Simulation summary

Compound	Space group	System	Method	Work function [eV]
L12 NbRh3	-	(111) surface, thickness t = 11.1 Å	mBEEF	4.94
tetragonal Mn-Fe-Ni compound MnFe4Ni5	P4/m	(101) surface, thickness t = 8.9 Å	r2SCAN+rVV10	4.12
hexagonal Gd-Ga compound GdGa2	P6/mmm	(11-20) surface, thickness t = 6.3 Å	PBEsol+SOC	4.14
hexagonal V-Cu compound VCu2	P6/mmm	(10-10) surface, thickness t = 10.7 Å	DFT-LDA	5.33